{"compound": "chlorine substituting for oxygen in amorphous gallium zinc oxide with Ga:Zn = 2:1", "system": "at an O site with original Ga–O bonds of 1.85 and 2.03 Å and Zn–O bonds of 2.12 and 2.15 Å, EF at the CBM, referenced to ½Cl₂ and ½O₂", "method": "HISS", "remark": "a learned potential made the glass; not checked against measurements; one site in one model", "energy of formation for charge state +1 [eV]": 2.49, "energy of formation for charge state -1 [eV]": 2.52}
{"compound": "Nb(110) with 3.3×10¹⁴ cm⁻² Br adsorbed on the terrace", "system": "etch step *NbBr2 + *Br → NbBr3(g) (the Nb is an adatom, and takes Br from the terrace), in-plane supercell area: 1.23 nm2", "method": "transition-state theory on RPBE//r2SCAN+rVV10", "remark": "not checked against measurements; the products lie above the transition state", "log10(k/s⁻¹) for barrier crossing at 25 °C": 6.3, "log10(k/s⁻¹) for barrier crossing at 250 °C": 9.2, "log10(k/s⁻¹) for barrier crossing at 600 °C": 10.7}
{"compound": "In-Ga-Zn oxide (amorphous, 5:1:6 metal atomic ratio)", "system": "Zn atom (bonded to 4 O at 1.95 to 2.04 Å) (the lower in coupling of 2 such), defect-free, melt-quenched sample 4", "method": "LAK on r2SCAN geometries", "remark": "such values missed their lab check; a learned potential made the glass", "⁶⁷Zn quadrupole coupling constant (C_Q) [MHz]": 10.5}
{"compound": "layered hexagonal Al₀.₇₅Sc₀.₂₅N doped with 4.17 cat% Y, held flat", "system": "zero external stress, random alloy modelled by one Al₃₄Sc₁₂Y₂N₄₈ SQS", "method": "r2SCAN+rVV10", "cell volume normalized per cation site [Å3]": 21.83, "c/a lattice parameter ratio": 1.259}
{"compound": "amorphous InGaZnO₄ quenched at 3 K/ps", "system": "Zn atom (bonded to 4 O; 3.51 Å from the defect) at interstitial H (charge -1; as H on metal; nearest metals Zn at 1.8 Å, In at 1.9 Å, Zn at 2.5 Å, In at 3.4 Å and Zn at 3.5 Å)", "method": "HSE06 on r2SCAN geometries", "remark": "such values missed their lab check; a learned potential made the glass; usually not the lowest form at this charge; includes a lasting rearrangement of the glass", "⁶⁷Zn quadrupole coupling constant (C_Q) [MHz]": -12.6}
{"compound": "Al₂O₃/In₀.₅Ga₀.₅As(001) stack (cation-terminated substrate)", "system": "In atom (bonded to 3 As at 2.67 to 2.72 Å and 1 In at 3.08 Å; 2.2 Å from the defect's centre; 6.1 Å into the In0.5Ga0.5As from the interface) at an As vacancy (charge +1; 4.8 Å into the In0.5Ga0.5As from the interface) in a stack", "method": "r2SCAN ΔSCF on HSE06 geometries", "remark": "atoms' shifts narrowly missed their lab check; one small model of the interface; the alloy is an ordered stand-in", "In 3d XPS chemical shift relative to the average binding energy inside defect-free In₀.₅Ga₀.₅As [eV]": 0.18}
{"compound": "O at the Σ9 (111)/(-1-15)[1-10] asymmetric tilt grain boundary in fcc Cu", "system": "interstitial, 3.01 solute atoms per nm²", "method": "LAK + Landauer transport", "remark": "the same calculation in r2SCAN missed its lab check on pure metals' clean boundaries; a lower structure may exist; may not be converged", "impurity-induced excess boundary resistance (resistance × area) [fΩ m²]": 0.367, "areal resistance [fΩ m²]": 0.513, "1 − T̄ for electrons incident from the (111) grain (T̄ = mean transmission probability) [%]": 36.1, "1 − T̄ for electrons incident from the (1̄1̄5) grain (T̄ = mean transmission probability) [%]": 36.9, "area-normalised Landauer conductance, G/A [×10¹⁵ S/m²]": 0.7118}
{"compound": "gaseous Mo(SiH3)F5⁻", "system": "doublet, anion of: pentafluoro(silyl)molybdenum", "method": "ωB97X-D3(BJ)", "zero-point vibrational energy (ZPVE) [eV]": 0.970}
{"compound": "the fcc Cu(111) / 3 atomic planes of Ta-terminated rock-salt TaN(111) / hcp Ru(0001) junction", "system": "listed from the bottom up, matched at 13:9:12 surface cells, strained by up to 1.4%, each crystal's close-packed rows turned from the last one's by 14° then 30°", "method": "r²SCAN", "remark": "an idealized interface", "interface spacing between the bottom Cu and TaN [Å]": 2.18, "smallest copper-nitrogen distance between the lower Cu and the TaN [Å]": 3.36, "smallest copper-tantalum distance between the lower Cu and the TaN [Å]": 2.46}
{"compound": "supported Al_6 cluster on the θ-TaN(0001) surface with a complete NH layer in the next N positions", "system": "most stable flat-lying geometry", "method": "GGA-PBEsol", "remark": "a lower flat form between the capping groups may have been missed; the flat form may be barely stable, or a saddle; an idealized termination", "minimum intra-cluster Al-Al bond length [Å]": 2.57, "closest contact with a surface H atom [Å]": 2.54, "net atomic charge summed over the cluster, Bader method [e]": 0.07, "sum of the Hirshfeld spin moments of the cluster atoms [μ_B]": 0.0, "cluster–substrate binding energy excluding the relaxation of the detached cluster (positive = bound) [eV]": 0.96}
{"compound": "gaseous butylamine (BuNH2)", "system": "N atom (bonded to 2 H and C), free molecule", "method": "PBEsol ΔSCF on r2SCAN+rVV10 geometries", "N 1s core ionization energy (vacuum-level reference, calibrated using one measured peak) [eV]": 404.80, "nitrogen 1s core-electron binding energy shift (ΔCEBE) from N bonded to 3 H in gaseous NH₃ [eV]": -0.72}
{"compound": "an O vacancy in amorphous In-Ga-Zn oxide (In:Ga:Zn = 2:1:2)", "system": "Fermi level at the conduction band minimum, against ½O2", "method": "HSE06 (relaxed in HSE06)", "remark": "a learned potential made the glass; not checked against measurements", "standard deviation among samples of the sum E_f(most stable site) + long-range Em, charge +2 [eV]": 0.14}
{"compound": "the reaction H2O* + O* → 2 OH* on Al/Co-terminated CoAl(110)", "method": "harmonic transition-state theory on r2SCAN+rVV10//rev-vdW-DF2", "remark": "the same calculation in rev-vdW-DF2 missed its lab check on barriers; the slab's lower magnetic state isn't used", "log10 of the backward rate constant in site⁻¹ s⁻¹ at 300 °C and unit coverages": 6.9}
{"compound": "Si(001)-2x1:H", "system": "reaction SnCl4(g) + H* → SnCl3* + HCl(g) (exchange with a surface group; the two bonds swap partners) at a surface Si atom, 2.36 nm² simulation cell", "method": "HSE06-D3(BJ)//r2SCAN+rVV10", "remark": "not checked against measurements", "binding energy before reaction (negative if bound) [eV]": -0.56}
{"compound": "a-SiO₂ with an OH site density of 4.1 sites/nm²", "system": "tetrakis(dimethylamido)hafnium adsorbed on a full inhibitor layer of 1,2,4-triazole (bound by triazole + OH* → C2H2N3* + H2O; 3.4 per nm²), less one molecule per cell,, 1.45 nm² periodic slab model", "method": "transition-state theory on HSE06-D3(BJ)//r2SCAN+rVV10", "remark": "not checked against measurements; one patch of a glass that a learned potential made; the slab has a lower form; with estimated vibrations", "log10 k_des (k_des in s⁻¹) for desorption of the intact molecule at 150 °C": 10.9}
{"compound": "gas-phase reaction SiH2(NMe2)2 → SiH3(NMe2) + MeN=CH2", "method": "ωB97M(2)//PBE0-D3(BJ)", "remark": "not checked against measurements", "Δ‡H at 298 K (one step) [kJ mol⁻¹]": 296.9}